DFT results

Within r²SCAN, monoclinic Ti8C3N4 (C2/m) is found to have a formation enthalpy of -1.50 eV/atom.

The (210) surface of Hf2N (P42/mnm) was studied in r²SCAN, where its γ_surf equals 2.18 J m-2.

Within r2SCAN+rVV10, trigonal Ge2As2Te5 (P-3m1) is found to have a bulk elastic modulus of 39 GPa.

Within r2SCAN+rVV10, tetragonal Ba4Bi2O (I4/mmm) is found to have a formation enthalpy of -1.73 eV/atom.

Within r2SCAN, at 300 K with vibrations, trigonal SmCrTeO6 (P-31c) is found to have a r2SCAN volume at room temperature including vibrational effects of 12.82 Å³/atom.

The (110) surface plane of cubic OsGe (P213) was studied in r²SCAN, where its work function Φ equals 5.14 eV.

Within r²SCAN, CsCl-type ScAl is found to have a modulus of elasticity in shear of 46.9 GPa and an E-modulus of 118 GPa.

Within the RPA on the bulk modulus (on r2SCAN's orbitals), monoclinic CuAlTeS (Cc) is found to have a B0 (RPA) of 66.3 GPa.

Within the RPA on formation and cohesion (on r2SCAN's orbitals), Ti3AlC4 (Pm-3m) is found to have a cohesive energy E_coh from ACFDT-RPA of 6.19 eV/atom.

tetragonal MnCo5Al4 (P4/mmm) was studied in r²SCAN, where its bulk elastic modulus equals 183 GPa.

monoclinic LiNi3AlO5 (C2/m) (start: r²SCAN) was studied in spin-polarised G0W0 from r2SCAN, where its energy separation from the CBM up to the lowest empty d state in one-shot GW on r2SCAN equals 0.00 eV.

orthorhombic KNOF2 (Pnma) was studied in r²SCAN, where its calculated density equals 2.27 g cm⁻³, its E_hull (compound itself excluded from the hull) equals -13 meV per atom and its atomization energy per atom equals 3.51 eV/atom.

Within r²SCAN, Ti3MoC4 (R-3m) is found to have a formation enthalpy of -0.75 eV/atom.

Within r2SCAN+rVV10, rhombohedral Mg2P2Se6 (R-3) is found to have a magnetic moment per atom of 0.00 μB/atom.

K2NaSb (Cmcm) was studied in r2SCAN+rVV10, where its magnetic moment per atom equals 0.00 μB/atom.

Sr9Ag2Cd4O14 (C2/m) was studied in HSE, where its cell volume per atom equals 17.1 Å³/atom.

triclinic Zn3In2O6 (P1) was studied in r²SCAN, where its bulk elastic modulus equals 148 GPa.

Within r²SCAN, Cr3RhN (Pm-3m) is found to have a formation enthalpy of -0.34 eV/atom.

Within r²SCAN, the (101) surface plane of tetragonal RuIn3 (P42/mnm) (remark: may be polar) is found to have a γ_surf of 1.23 J m-2.

Within HSE, Sc3AlO6 (R-3) is found to have a calculated energy gap of 6.29 eV.

The (010) surface plane of orthorhombic InAsTe3 (Cmc21) was studied in r2SCAN+rVV10, where its ionization potential equals 5.29 eV.

BaGe2 (Pnma) was studied in G0W0 with spin-orbit coupling, where its calculated energy gap equals 1.11 eV. When BaGe2 (Pnma) is measured, the band gap is 1.0 eV (orthorhombic).

Within r2SCAN+D4, monoclinic P (C2/m) is found to have a formation enthalpy of 0.17 eV/atom. Measurements on P (red) find a formation enthalpy of -18 kJ/mol (relative to white P).

Within r²SCAN, hexagonal Ni7B3 (P63mc) is found to have a bulk elastic modulus of 244 GPa.